{"compound": "BaGa2Se4", "space_group": "I422", "method": "r²SCAN+rVV10", "phonon free energy at 200 K [meV/atom]": -4}
{"compound": "SrAg2F8", "space_group": "I422", "method": "r2SCAN", "root-mean-square displacement of Ag along one axis at 298 K [Å]": 0.124, "root-mean-square displacement of Sr along one axis at 298 K [Å]": 0.120, "root-mean-square displacement of F along one axis at 298 K [Å]": 0.175}
{"compound": "β-Y2Si2O7", "space_group": "C2/m", "system": "interstitial O, in the growth that favours it most", "method": "r²SCAN with HSE06 band edges", "remark": "further charges may be stable", "energy of defect formation with the Fermi level at the gap centre [eV]": 1.36}
{"compound": "LaPd2Au", "space_group": "P4/mmm", "system": "197Au Mössbauer spectrum", "method": "r2SCAN", "ΔE_Q(Au) [mm/s]": -2.04, "V_zz at the Au nucleus [×10²¹ V/m²]": -19.3, "EFG asymmetry (Au)": 0.00}